Relaxed structures from a DFT study of the reaction O-H* + SnMe(NMe2)3 → O-SnMe(NMe2)2* + HNMe2 (first ligand exchange) on amorphous InGaZnO4 with 6.9 OH per nm²

They can include metastable forms, forms that only their symmetry keeps from distorting, and reference structures, such as a clean host or a free molecule. Many lattices were held, and may come from another functional. Learned potentials proposed many of the starting structures, and made any amorphous part.

A slab (5 C, 12 Ga, 28 H, 12 In, 2 N, 55 O, 1 Sn and 12 Zn atoms), relaxed in r2SCAN+rVV10 with the first 49 atoms held:
127
Lattice="10.829 0 0 0.3179 10.7511 0 0 0 30" pbc="T T F"
H 6.159 1.301 6.038
H 9.985 6.903 6
O 6.706 1.677 6.732
H 1.831 8.44 6.737
O 10.09 6.826 6.95
O 8.868 9.608 7.05
H 6.772 5.285 7.134
O 2.513 8.651 7.381
H 3.297 10.146 7.561
Zn 3.717 7.121 7.902
Zn 6.086 3.032 8.03
O 6.423 4.947 7.963
O 2.601 5.678 8.016
In 7.698 0.346 8.124
Zn 0.766 6.134 8.088
Ga 9.493 8.29 8.071
O 3.888 10.652 8.162
O 5.386 7.717 8.442
O 4.489 2.702 9.114
O 0.259 7.92 9.051
O 1.716 3.176 9.243
Zn 1.709 9.127 9.236
Ga 4.83 9.322 9.173
O 7.258 2.042 9.269
In 2.622 1.39 9.402
H 9.552 5.044 9.396
O 10.501 5.272 9.447
O 6.345 10.305 9.376
O 8.415 7.617 9.45
In 3.377 4.463 9.578
In 6.727 6.307 9.645
O 9.246 10.389 9.787
O 0.994 0.127 9.881
O 3.435 8.629 10.243
In 5.629 1.426 10.6
O 8.09 4.944 10.619
O 4.987 5.459 10.582
Ga 10.218 0.599 10.681
O 9.913 2.411 10.734
Zn 8.079 2.971 10.749
In 10.23 7.105 10.838
In 7.68 9.351 10.783
In 0.573 3.853 10.89
O 3.678 0.929 11.12
O 2.184 5.177 11.183
Zn 4.381 7.154 11.381
O 6.287 7.765 11.385
O 6.467 2.804 11.964
Zn 2.419 8.977 11.968
O 0.553 8.519 11.883
O 6.56 0.057 11.983
O 1.539 2.339 12.115
O 10.399 5.539 12.21
Zn 5.665 4.561 12.289
Ga 8.676 4.983 12.438
O 9.963 0.337 12.539
O 8.755 8.315 12.492
Ga 2.89 1.199 12.893
O 3.315 7.33 12.907
Ga 7.088 7.552 13.066
Ga 10.285 9.33 13.129
O 8.913 3.3 13.194
O 7.177 5.72 13.229
In 2.319 5.434 13.268
O 3.022 10.117 13.337
In 10.763 2.172 13.459
In 6.518 1.234 13.617
O 4.295 4.65 13.694
O 4.439 1.684 13.913
Zn 4.07 8.632 14.182
O 5.987 8.394 14.255
O 1.623 1.355 14.517
O 0.958 4.073 14.455
O 1.213 6.654 14.67
Ga 4.756 3.278 14.82
O 10.737 9.556 14.912
O 6.617 2.876 15.035
Ga 8.402 3.366 14.996
O 7.751 10.714 15.042
H 1.727 7.308 15.188
H 5.846 5.941 15.348
Zn 1.838 10.312 15.262
O 9.718 2.11 15.456
O 9.065 5.001 15.537
Ga 0.177 5.374 15.635
Zn 9.214 0.295 15.75
Ga 6.905 9.2 15.663
O 2.879 8.704 15.754
O 8.207 7.908 15.944
In 1.442 2.626 16.157
O 6.156 5.635 16.212
O 3.593 3.251 16.306
Ga 7.901 6.161 16.445
Zn 10.106 8.386 16.398
H 3.415 8.812 16.553
H 3.704 4.043 16.848
O 10.585 6.671 16.999
O 5.676 9.447 16.986
O 1.386 0.708 17.055
O 0.694 4.293 17.161
H 5.545 10.383 17.172
O 9.894 10.079 17.434
H 0.643 0.484 17.631
H 9.871 2.343 18.006
H 9.197 10.1 18.097
H 7.526 3.814 18.161
N 8.261 5.789 18.354
Sn 10.47 5.312 18.601
H 6.331 4.995 18.717
C 7.38 4.691 18.796
H 8.679 7.793 18.888
H 6.96 7.359 18.984
C 9.775 2.324 19.096
C 7.98 6.996 19.16
H 8.723 2.068 19.331
H 10.392 1.49 19.473
H 1.004 7.452 19.471
N 10.184 3.578 19.675
H 7.602 4.406 19.829
C 0.6 6.601 20.02
H 8.094 6.782 20.23
H 1.406 6.063 20.52
H 10.722 6.957 20.77
C 9.97 3.621 21.1
H 8.916 3.444 21.389
H 10.268 4.589 21.515
H 10.568 2.85 21.614

A slab (5 C, 12 Ga, 28 H, 12 In, 2 N, 55 O, 1 Sn and 12 Zn atoms), relaxed in r2SCAN+rVV10 with the first 49 atoms held:
127
Lattice="10.829 0 0 0.3179 10.7511 0 0 0 30" pbc="T T F"
H 6.159 1.301 6.038
H 9.985 6.903 6
O 6.706 1.677 6.732
H 1.832 8.44 6.737
O 10.09 6.826 6.95
O 8.868 9.608 7.05
H 6.772 5.285 7.134
O 2.513 8.651 7.381
H 3.297 10.146 7.561
Zn 3.717 7.121 7.902
Zn 6.086 3.032 8.03
O 6.423 4.947 7.963
O 2.601 5.678 8.016
In 7.698 0.346 8.124
Zn 0.766 6.134 8.088
Ga 9.493 8.29 8.071
O 3.888 10.652 8.162
O 5.386 7.717 8.442
O 4.489 2.702 9.114
O 0.259 7.92 9.051
O 1.716 3.176 9.243
Zn 1.709 9.127 9.236
Ga 4.83 9.322 9.173
O 7.258 2.042 9.269
In 2.622 1.39 9.402
H 9.552 5.044 9.396
O 10.501 5.272 9.447
O 8.415 7.617 9.45
O 6.345 10.305 9.376
In 3.377 4.463 9.578
In 6.727 6.307 9.645
O 9.246 10.39 9.787
O 0.994 0.127 9.881
O 3.435 8.628 10.243
In 5.629 1.426 10.6
O 8.09 4.944 10.619
O 4.987 5.459 10.582
Ga 10.218 0.599 10.681
O 9.913 2.411 10.734
Zn 8.079 2.971 10.749
In 10.23 7.105 10.838
In 7.68 9.351 10.783
In 0.573 3.853 10.89
O 3.678 0.929 11.12
O 2.184 5.177 11.183
Zn 4.381 7.154 11.381
O 6.286 7.765 11.385
O 6.467 2.804 11.964
Zn 2.419 8.978 11.968
O 0.555 8.518 11.882
O 6.564 0.061 11.98
O 1.54 2.333 12.113
O 10.395 5.54 12.209
Zn 5.661 4.56 12.29
Ga 8.673 4.981 12.438
O 9.965 0.339 12.541
O 8.756 8.316 12.486
Ga 2.891 1.198 12.893
O 3.314 7.328 12.908
Ga 7.091 7.556 13.068
Ga 10.285 9.33 13.126
O 8.91 3.305 13.209
O 7.179 5.723 13.237
In 2.316 5.433 13.269
O 3.017 10.116 13.341
In 10.765 2.178 13.46
In 6.524 1.242 13.612
O 4.296 4.647 13.698
O 4.443 1.682 13.909
O 5.984 8.42 14.239
Zn 4.068 8.631 14.182
O 0.945 4.077 14.429
O 1.623 1.356 14.521
O 1.213 6.659 14.681
Ga 4.752 3.273 14.827
O 10.742 9.547 14.909
O 6.618 2.874 15.04
Ga 8.405 3.362 15.014
O 7.766 10.722 15.028
H 1.735 7.31 15.197
H 5.845 5.872 15.264
Zn 1.837 10.311 15.262
O 9.73 2.11 15.469
O 9.067 4.979 15.605
Ga 0.198 5.365 15.641
Ga 6.925 9.205 15.641
Zn 9.228 0.293 15.742
O 8.22 7.886 15.847
O 2.875 8.7 15.754
In 1.425 2.617 16.161
O 6.123 5.633 16.159
O 3.588 3.235 16.306
Ga 7.857 6.17 16.419
Zn 10.096 8.366 16.377
H 3.387 8.78 16.57
H 3.665 4.043 16.831
O 10.58 6.657 17.021
O 5.763 9.424 17.024
O 1.352 0.696 17.065
O 0.78 4.316 17.149
H 5.605 10.358 17.201
O 9.874 10.059 17.422
H 0.593 0.456 17.615
H 9.167 10.069 18.074
N 8.172 5.933 18.35
H 7.262 4.02 18.367
Sn 10.359 5.271 18.54
H 9.491 2.712 18.642
H 1.092 7.902 18.682
H 8.826 7.904 18.738
H 6.173 5.355 18.769
C 7.192 4.975 18.894
H 7.067 7.683 18.881
C 8.043 7.217 19.069
C 9.926 3.345 19.419
H 10.888 2.922 19.715
C 0.888 7.735 19.741
H 7.374 4.801 19.961
N 0.449 6.375 19.967
H 8.161 7.065 20.149
H 10.974 8.485 20.069
H 9.258 3.387 20.279
H 1.815 7.935 20.3
C 0.227 6.085 21.365
H 10.729 5.05 21.504
H 10.297 6.744 21.825
H 1.155 6.216 21.943

A slab (5 C, 12 Ga, 28 H, 12 In, 2 N, 55 O, 1 Sn and 12 Zn atoms), relaxed in r2SCAN+rVV10 with the first 49 atoms held:
127
Lattice="10.829 0 0 0.3179 10.7511 0 0 0 30" pbc="T T F"
H 6.159 1.301 6.038
H 9.985 6.903 6
O 6.706 1.677 6.732
H 1.832 8.44 6.737
O 10.09 6.826 6.95
O 8.868 9.608 7.05
H 6.772 5.285 7.134
O 2.513 8.651 7.381
H 3.297 10.146 7.561
Zn 3.717 7.121 7.902
Zn 6.086 3.032 8.03
O 6.423 4.947 7.963
O 2.601 5.678 8.016
In 7.698 0.346 8.124
Zn 0.766 6.134 8.088
Ga 9.493 8.29 8.071
O 3.888 10.652 8.162
O 5.386 7.717 8.442
O 4.489 2.702 9.114
O 0.259 7.92 9.051
O 1.716 3.176 9.243
Zn 1.709 9.127 9.236
Ga 4.83 9.322 9.173
O 7.258 2.042 9.269
In 2.622 1.39 9.402
H 9.552 5.044 9.396
O 10.501 5.272 9.447
O 8.415 7.617 9.45
O 6.345 10.305 9.376
In 3.377 4.463 9.578
In 6.727 6.307 9.645
O 9.246 10.39 9.787
O 0.994 0.127 9.881
O 3.435 8.628 10.243
In 5.629 1.426 10.6
O 8.09 4.944 10.619
O 4.987 5.459 10.582
Ga 10.218 0.599 10.681
O 9.913 2.411 10.734
Zn 8.079 2.971 10.749
In 10.23 7.105 10.838
In 7.68 9.351 10.783
In 0.573 3.853 10.89
O 3.678 0.929 11.12
O 2.184 5.177 11.183
Zn 4.381 7.154 11.381
O 6.286 7.765 11.385
O 6.467 2.804 11.964
Zn 2.419 8.978 11.968
O 0.554 8.518 11.885
O 6.56 0.057 11.983
O 1.541 2.342 12.118
O 10.399 5.539 12.21
Zn 5.663 4.561 12.289
Ga 8.676 4.981 12.437
O 9.965 0.337 12.54
O 8.755 8.314 12.494
Ga 2.891 1.199 12.894
O 3.317 7.33 12.908
Ga 7.088 7.549 13.065
Ga 10.287 9.33 13.132
O 8.912 3.3 13.197
O 7.177 5.718 13.229
In 2.317 5.434 13.269
O 3.023 10.116 13.337
In 10.764 2.173 13.462
In 6.524 1.238 13.616
O 4.293 4.647 13.694
O 4.443 1.681 13.911
Zn 4.073 8.632 14.182
O 5.991 8.388 14.26
O 1.625 1.356 14.518
O 0.957 4.076 14.46
O 1.213 6.658 14.67
Ga 4.754 3.276 14.819
O 10.739 9.559 14.914
O 6.618 2.88 15.035
Ga 8.403 3.372 14.999
O 7.757 10.715 15.037
H 1.728 7.311 15.188
Zn 1.846 10.313 15.265
H 5.842 5.954 15.36
O 9.722 2.117 15.462
O 9.063 5.01 15.536
Ga 0.176 5.381 15.638
Zn 9.218 0.3 15.747
Ga 6.905 9.207 15.664
O 2.888 8.708 15.759
O 8.205 7.92 15.969
In 1.435 2.626 16.159
O 6.156 5.641 16.22
O 3.592 3.246 16.305
Zn 10.109 8.396 16.409
Ga 7.901 6.169 16.451
H 3.43 8.826 16.552
H 3.708 4.035 16.85
O 10.585 6.678 17.002
O 5.665 9.473 16.974
O 1.381 0.709 17.057
H 5.533 10.412 17.144
O 0.692 4.297 17.163
O 9.902 10.093 17.438
H 0.63 0.48 17.623
H 9.908 2.334 18.043
H 7.545 3.804 18.143
H 9.201 10.113 18.095
N 8.264 5.784 18.358
Sn 10.479 5.319 18.605
H 6.341 4.969 18.717
C 7.393 4.673 18.789
H 8.651 7.791 18.9
H 6.941 7.326 19.007
C 9.802 2.329 19.132
C 7.969 6.98 19.173
H 8.748 2.071 19.36
H 1.235 7.313 19.413
H 10.42 1.504 19.526
N 10.199 3.593 19.697
H 7.621 4.377 19.818
C 0.647 6.605 19.998
H 8.093 6.762 20.241
H 10.757 7.156 20.607
H 1.299 6.024 20.65
C 9.963 3.66 21.118
H 8.903 3.492 21.393
H 10.257 4.633 21.522
H 10.548 2.893 21.652
